Formula	Space group	Method	Result
K6SnBr8	R-3	r2SCAN+rVV10	average on-site force constant of K 28 N/m; average on-site force constant of Sn 66 N/m; average on-site force constant of Br 33 N/m
BaTm2S4	Pnma	r2SCAN+rVV10	average on-site force constant of Ba 83 N/m; average on-site force constant of Tm 141 N/m; average on-site force constant of S 108 N/m
PtTe	R-3m	r2SCAN+rVV10	average on-site force constant of Pt 187 N/m; average on-site force constant of Te 136 N/m
SmPS	Pnma	r2SCAN meta-GGA	average on-site force constant of Sm 138 N/m; average on-site force constant of P 151 N/m; average on-site force constant of S 120 N/m
ZrCs₂Se₃	Cmcm	r2SCAN+rVV10	average on-site force constant of Cs 26 N/m; average on-site force constant of Zr 222 N/m; average on-site force constant of Se 96 N/m
AgCuMgF6	P-31c	r2SCAN meta-GGA	average on-site force constant of Ag 84 N/m; average on-site force constant of Cu 345 N/m; average on-site force constant of Mg 183 N/m; average on-site force constant of F 105 N/m
In₂FeO₄	I4₁/amd	r2SCAN+U	average on-site force constant of Fe 113 N/m; average on-site force constant of In 282 N/m; average on-site force constant of O 175 N/m
KNaAl2O(AsO4)2	Pnma	r2SCAN meta-GGA	average on-site force constant of K 38 N/m; average on-site force constant of Na 34 N/m; average on-site force constant of Al 331 N/m; average on-site force constant of As 818 N/m; average on-site force constant of O 289 N/m
ScBi₃S₆	R-3	r2SCAN+rVV10	average on-site force constant of Bi 96 N/m; average on-site force constant of Sc 126 N/m; average on-site force constant of S 90 N/m
PdCaBa₃O₆	R-3c	r2SCAN meta-GGA	average on-site force constant of Ba 109 N/m; average on-site force constant of Ca 166 N/m; average on-site force constant of Pd 504 N/m; average on-site force constant of O 135 N/m
Ba2CaCuMn2F14	C2/c	r2SCAN+U	average on-site force constant of Ba 86 N/m; average on-site force constant of Ca 136 N/m; average on-site force constant of Cu 246 N/m; average on-site force constant of Mn 428 N/m; average on-site force constant of F 109 N/m
Tb₄Na₅Si₄O₁₆F	I-4	r2SCAN meta-GGA	average on-site force constant of Na 44 N/m; average on-site force constant of Tb 257 N/m; average on-site force constant of Si 760 N/m; average on-site force constant of O 277 N/m; average on-site force constant of F 86 N/m